Within r2SCAN+rVV10, a substrate-free ZrO<sub>2</sub> film with a thickness of 4 cation layers, cut parallel to the (011) plane of the polar Pca21 crystal (polarization along c, 1 OH⁻ adsorbed on the positive surface and 1 H⁺ on the negative surface per 38 Å² cell) (remark: not checked against measurements) is found to have a surface energy (mean of both faces, relative to the crystal and free H2O at 0 K) of 1.2 J/m2, an energy relative to the bulk monoclinic (P21/c) phase and free H2O at 0 K of 763.6 meV per cation and an energy of the crystal that it was cut from relative to the bulk monoclinic (P21/c) phase of 34.8 meV per cation.